First-principles data

Q: What does r²SCAN give for Mg2Cr3VS8 (R-3m, No. 166)?
A: The electron density of states mass is 1.7 m_e, the effective density of conduction states at 300 K is 5.8e+19 per cm³, the distance to the next conduction band of its spin is 1.14 eV, the distance to the conduction bottom of the other spin is 0.67 eV, the hole mass is 2.3 m_e and the hole density of states mass is 1.6 m_e.

Task: estimate the r2SCAN+rVV10 shifted to the HSE06 gap result for RbAgS (P63/mmc, No. 194).
Answer: calculated onset above band gap 0.01 eV, onset of direct absorption at 10 per μm 2.71 eV, direct absorption at 589 nm 6.2 per μm and efficiency of an ideal solar cell 0.5 μm thick by direct absorption 32.2 %

Task: estimate the r²SCAN result for Ca6RhAg5 (Cmmm, No. 65).
Answer: permittivity at 633 nm (ε1) -9.6 and permittivity at 633 nm (ε2) 8.3

Q: What does r²SCAN give for Sc8Ru2Sn (Imm2, No. 44)?
A: The interband ε2 (0.5 eV) is 52, the interband ε2 (0.75 eV) is 37, the interband ε2 (1 eV) is 25, the interband ε2 (1.25 eV) is 23, the interband ε2 (1.5 eV) is 20 and the interband ε2 (2 eV) is 19.

Task: estimate the r²SCAN result for LaGa2Al (Amm2, No. 38).
Answer: volume 22 Å³ per atom

Q: What does r²SCAN give for KBS2O8 (P4/ncc, No. 130)?
A: The bulk modulus is 27 GPa.

Q: What does r2SCAN+U give for Cu6NbO8 (F222, No. 22)?
A: The mean Bader basin volume (Cu) is 14.0 Å³, the mean Bader basin volume (Nb) is 9.0 Å³ and the mean Bader basin volume (O) is 11.6 Å³.

Task: estimate the r²SCAN result for Sr2RhC2 (P-3m1).
Answer: magnetisation 0.017 T and spin polarisation at Fermi level 18 %

Q: What does r²SCAN give for V2MnAl (Immm, No. 71)?
A: The permittivity at 633 nm (ε1) is 12 and the permittivity at 633 nm (ε2) is 28.

Q: What does r2SCAN+U give for NaCo2As3O10 (P-1, No. 2)?
A: The calculated band gap is 2.6 eV.

Q: What does r2SCAN shifted to the HSE06 gap give for BaSn4(PO4)6 (R-3, No. 148)?
A: The refractive index at long wavelengths is 1.64, the electronic permittivity is 2.68, the refractive index at 589 nm is 1.65, the birefringence at long wavelengths is 0.018, the birefringence at 589 nm is 0.018 and the Abbe number is 66.

Q: What does r2SCAN+rVV10 give for In5P3S3 (Pmm2)?
A: The energy above hull is 42 meV/atom, the cohesive energy is 3.51 eV/atom and the density is 4.39 g/cm³.

Task: estimate the r2SCAN+rVV10 result for C6H12N2O3 (P-1, No. 2).
Answer: mean electron mass 5.50 electron masses

Task: estimate the r²SCAN result for Nd2Co3Al9 (Cmcm, No. 63).
Answer: shear modulus 78.0 GPa, Young's modulus 191 GPa, Poisson ratio 0.22, density 5.21 g/cm³, hydrostatic bulk modulus 113 GPa and universal anisotropy index 0.11

Q: What does r²SCAN give for V2Ni3Ir4 (C2/m, No. 12)?
A: The mean Bader basin volume (V) is 8.6 Å³, the mean Bader basin volume (Ni) is 10.5 Å³ and the mean Bader basin volume (Ir) is 16.5 Å³.

Task: estimate the r2SCAN+U result for Cr2F5 (C2/c, No. 15).
Answer: bulk over shear modulus 1.43, longitudinal sound speed 5.00 km/s, transverse sound speed 3.00 km/s, mean sound speed 3.32 km/s, Debye temperature 423 K and minimum lattice thermal conductivity 1.1 W/(m K)

Task: estimate the r²SCAN result for CaNi4Ga8 (I4/mmm, No. 139).
Answer: mean Bader charge (Ca) 1.32 e, mean Bader charge (Ni) -0.41 e and mean Bader charge (Ga) 0.04 e

Q: What does r²SCAN give for Sn-119 Mossbauer data on YbSn (P4/mmm, No. 123)?
A: The isomer shift against CaSnO3 or SnO2 (Sn) is 2.10 mm/s, the quadrupole splitting (Sn) is 1.81 mm/s, the field gradient Vzz (Sn) is -21.8 ×10²¹ V/m² and the field gradient's asymmetry (Sn) is 0.00.

Q: What does r²SCAN give for CaSc2Ni3 (P4/mmm)?
A: The states at the Fermi level per eV per atom of its element (Ca 3d) is 0.42, the states at the Fermi level per eV per atom of its element (Sc 3d) is 0.57 and the states at the Fermi level per eV per atom of its element (Ni 3d) is 0.41.

Q: What does r2SCAN+rVV10 give for CaEuI4 (P2/m, No. 10)?
A: The mean Bader charge (Ca) is 1.52 e, the mean Bader charge (Eu) is 1.46 e and the mean Bader charge (I) is -0.75 e.

Task: estimate the r²SCAN result for FeCoB (Pmma).
Answer: plasma frequency 3.41 eV, rms Fermi velocity 2.95 ×10⁵ m/s, resistivity times mean free path 15.7 ×10⁻¹⁶ Ω m², lowest plasma frequency 2.89 eV, highest plasma frequency 4.00 eV and resistivity times mean free path along best axis 10.7 ×10⁻¹⁶ Ω m²

Q: What does r²SCAN give for BiCrO4Cl (C2/m, No. 12)?
A: The mean Bader basin volume (Bi) is 17.3 Å³, the mean Bader basin volume (Cr) is 7.2 Å³, the mean Bader basin volume (Cl) is 29.2 Å³ and the mean Bader basin volume (O) is 16.1 Å³.

Task: estimate the r²SCAN result for La2PdAu2 (C2/m, No. 12).
Answer: energy of formation -0.9 eV per atom

Task: estimate the r²SCAN result for NbPd6Te (P4/mmm, No. 123).
Answer: mean Bader basin volume (Nb) 12.5 Å³, mean Bader basin volume (Pd) 16.0 Å³ and mean Bader basin volume (Te) 20.7 Å³

Q: What does r²SCAN give for ordered TiNiIrGa0.5Al0.5 (P-4m2, No. 115)?
A: The states at the Fermi level is 0.34 per eV per atom.

Q: What does r²SCAN give for Sc3Co2In (P4/mmm)?
A: The absorption of a small sphere in water (400 to 700 nm) is 12 μm²/μm³ and the absorption of a small sphere in water (700 to 1350 nm) is 7.3 μm²/μm³.

Q: What does r²SCAN give for Pd2Pt (I4/mmm, No. 139)?
A: The plasma frequency is 7.07 eV, the rms Fermi velocity is 4.58 ×10⁵ m/s, the resistivity times mean free path is 5.52 ×10⁻¹⁶ Ω m², the lowest plasma frequency is 6.85 eV, the highest plasma frequency is 7.17 eV and the resistivity times mean free path along best axis is 5.32 ×10⁻¹⁶ Ω m².

Q: What does r2SCAN+rVV10 give for ordered Rb0.5K0.5FeP (P4mm, No. 99)?
A: The mean Bader basin volume (Rb) is 39.8 Å³, the mean Bader basin volume (K) is 42.9 Å³, the mean Bader basin volume (Fe) is 12.2 Å³ and the mean Bader basin volume (P) is 28.2 Å³.

Task: estimate the r²SCAN result for VCrSi4 (C2/m).
Answer: net moment 0.0 μB per atom

Q: What does r²SCAN give for Ta3Nb2W (Imma) (remark: metallic, and in good metals electrons carry most of the heat)?
A: The bulk over shear modulus is 3.52, the longitudinal sound speed is 4.47 km/s, the transverse sound speed is 2.03 km/s, the mean sound speed is 2.29 km/s, the Debye temperature is 262 K and the minimum lattice thermal conductivity is 0.70 W/(m K).

Task: estimate the r²SCAN result for TaNbGe (Pnma).
Answer: calculated band gap 0.0 eV

Q: What does HSE06 give for Ba7Sr5Mo4N16 (P21)?
A: The calculated least direct gap is 3.09 eV and the calculated band gap with spin-orbit coupling is 3.07 eV.